DFT-r2SCAN predicts that C substituting for Zn in ZnTe [F-43m] (1 in 16) has a substitution energy of 5.8 eV.
DFT (LDA) gives substitutional tin on the germanium site in scheelite-type GeO₄Zr (1 in 4) (remark: doubtful: it includes the strain energy of another functional's geometry) a substitution energy of 0.4 eV.
r²SCAN+rVV10 gives V substituting for Ti in HfTiIr4Zn2 [P4/mmm] (1 in 4) a substitution energy of 1.6 eV.
SevenNet-0 (machine-learned potential) predicts that substitutional antimony on the tellurium site (site 2 of 3) in Pb₆SSe₂Te₃ [P1] (1 in 6) has a substitution energy of 1.0 eV.
PET-OMat-S (machine-learned potential) gives substitutional germanium on the tin site in A15 Nb₃Sn (1 in 8) a substitution energy of -0.4 eV.
DFT-PBEsol predicts that substitutional cobalt on the iron site in FeRh₄ [I4/mmm] (1 in 5) (remark: not the ground state) has a substitution energy of 0.1 eV.
DFT-HSE06 predicts that substitutional arsenic on the sulfur site (site 1 of 3) in monoclinic Ga₂S₃ (1 in 24) has a substitution energy of 2.0 eV.
DFT-r2SCAN predicts that Zn substituting for Ni (next to 4 Al and 8 Ni) in Ni5Al3 [Cmmm] (1 in 20) has a substitution energy of 0.3 eV.
DFT-HSE06 predicts that substitutional silver on the platinum site (next to 3 Ca, 3 In, 1 La and 4 Pt) in CaIn₂LaPt₄ [P6̄m2] (1 in 16) (remark: doubtful) has a substitution energy of 1.1 eV.
r²SCAN+D3(BJ) gives substitutional tantalum on the zirconium site in Se₄TiZr [P2/m] (1 in 4) a substitution energy of 1.9 eV.
r²SCAN+D3(BJ) gives substitutional bromine on the selenium site (site 5 of 7) in Hf₃Se₇TeZr [P3m1] (1 in 21) a substitution energy of 0.0 eV.
DFT (LDA) gives Ga substituting for Pb in zero-dimensional perovskite Cs4PbBr6 [R-3c] (1 in 4) (remark: doubtful: it includes the strain energy of another functional's geometry) a substitution energy of 1.1 eV.
DFT-r2SCAN predicts that P substituting for C (next to 4 Ge) in Ge6Si5C3 [Cm] (1 in 6) has a substitution energy of -1.2 eV.
DFT-r2SCAN predicts that substitutional zinc on the lead site in B1 PbSe (1 in 16) has a substitution energy of 0.5 eV.
DFT-HSE06 predicts that substitutional boron on the carbon site (next to 6 Ti) in C₅Ti₂WZr₂ [R3̄m] (1 in 20) has a substitution energy of 1.1 eV.
DFT-HSE06 predicts that Sn substituting for Pt in A15 Cr3Pt [Pm-3n] (1 in 8) (remark: doubtful: the cells may differ in a second way, such as a distortion that only some of them made, so their differences needn't come from the stated change) has a substitution energy of 0.2 eV.
DFT-PBEsol gives substitutional gold on the niobium site in A15 GeNb₃ (1 in 24) a substitution energy of -0.1 eV.
BEEF-vdW gives Hg substituting for Zn in Cu6Zn [R-3] (1 in 4) (remark: doubtful: it includes the strain energy of another functional's geometry) a substitution energy of 1.2 eV.
DFT-HSE06 predicts that substitutional sulfur on the nitrogen site (next to 2 Hf, 2 Ta and 2 Zr) in HfN₆Ta₂Zr₃ [Cm] (1 in 18) (remark: doubtful: it includes the strain energy of another functional's geometry) has a substitution energy of 2.7 eV.
DFT-PBEsol predicts that Au substituting for Cu in CuO [P42/mmc] (1 in 16) has a substitution energy of 1.4 eV.
DFT-HSE06 gives substitutional nitrogen on the carbon site (site 1 of 3) in C₃Ge₂Si₃ [Pm] (1 in 12) a substitution energy of 0.5 eV.
DFT-PBEsol predicts that substitutional nitrogen on the oxygen site (site 1 of 2) in Bi₂CdO₆Pb [R3] (1 in 24) has a substitution energy of 4.2 eV.
PET-MAD-S 1.6 (machine-learned potential) gives substitutional selenium on the arsenic site (next to 1 Al and 3 Ga) in Al₄As₃Ga₂N₃ [P3m1] (1 in 9) a substitution energy of -0.3 eV.
DFT-r2SCAN predicts that Bi substituting for Te (site 1 of 2) in Be4SeTe3 [P-4m2] (1 in 24) (remark: doubtful) has a substitution energy of 2.7 eV.
DFT-HSE06 gives substitutional copper on the germanium site in rutile GeO₂ [P4₂/mnm] (1 in 8) (remark: doubtful: it includes the strain energy of another functional's geometry) a substitution energy of 6.7 eV.
DFT-HSE06 gives substitutional yttrium on the calcium site (16-fold site) in Au₂Ca₃Ga₇ [C2/m] (1 in 9) a substitution energy of -0.7 eV.
r²SCAN+D3(BJ) gives substitutional antimony on the arsenic site in AsITe [C2/m] (1 in 12) a substitution energy of -0.4 eV.
DFT-PBEsol gives substitutional antimony on the tantalum site in C₅Si₄Ta [P3m1] (1 in 4) a substitution energy of 3.0 eV.
PET-OMAD-S (machine-learned potential) predicts that Si substituting for Mo in MoAl5 [C2/c] (1 in 6) has a substitution energy of 2.8 eV.
r²SCAN+D3(BJ) predicts that substitutional titanium on the indium site in 2H-AsIn (1 in 18) (remark: doubtful: it includes the strain energy of another functional's geometry) has a substitution energy of 0.1 eV.
N12 gives substitutional arsenic on the selenium site in Hg₄S₂SeTe [Pmm2] (1 in 4) (remark: doubtful: it includes the strain energy of another functional's geometry) a substitution energy of 1.2 eV.
PET-OMat-S (machine-learned potential) predicts that substitutional rhodium on the osmium site (site 2 of 2) in OsSi₂ [Cmce] (1 in 8) has a substitution energy of -0.1 eV.